crystal & symmetry & case & method & ⟨d$_{NN}$⟩ [angstrom] & z$_{max}$ − z$_{min}$ of the atomic positions [angstrom] & mean interlayer spacing ⟨d⟩ [angstrom] \\
\hline
hexagonal WSeTe & P6$_{3}$mc & sheet, 3L & rVV10 & 2.646 & 17.26 & 6.867 \\